Simulation summary

[rev-vdW-DF2] monoclinic Hf3S2Se2Te2 (C2/m, #12), atomically thin sheet, 1L: work function = 5.10 eV
[DFT (PBEsol)] FeCo2Pt (Pmmm), (110) surface, 8.4 Å film: work function = 5.21 eV
[DFT (PBE)] hexagonal Sc-V compound Sc2V(11-20) slab (P-6m2, #187), thickness t = 9.4 Å: work function = 3.04 eV
[DFT (PBE)] O3-type NaCrS2 (R-3m), (11-20) surface, 3.5 Å film: work function = 3.72 eV
[DFT (PBEsol)] rhombohedral ZrTiN2 (zirconium titanium nitride) (R-3m, #166), (11-20)-oriented surface, thickness t = 7.8 Å: work function = 2.85 eV
[rev-vdW-DF2] α-Hf(10-10) slab, thickness t = 5.5 Å: work function = 4.20 eV; vs expt.: Hf (P63/mmc): work function = 3.9 eV (commercially pure, 0.2-3% Zr)
[DFT (PBE)] AuTl2 (I4/mcm), (101) surface, 4.5 Å film: work function = 3.58 eV
[DFT (PBE)] HfTiSi2 (hafnium titanium silicide), slab model of the (100) surface, ~7 Å thick, indexed on the ordered crystal's axes, outermost Ti replaced by V: work function = 4.00 eV
[r2SCAN meta-GGA] Pb3Sn (P63/mmc), (0001) surface, 14.1 Å film: work function = 3.74 eV
[RPBE] CoNiGeSi (P21/m), (010) surface, 4.9 Å film: work function = 4.32 eV
[DFT (PBE)] NiAs-type CrTe (P63/mmc), (10-10) surface, 10.7 Å film: work function = 4.47 eV
[DFT (PBEsol)] trigonal Mn-Fe-Ni compound MnFeNi(11-20) slab (P3m1, #156), thickness t = 4.9 Å (remark: doubtful): work function = 4.56 eV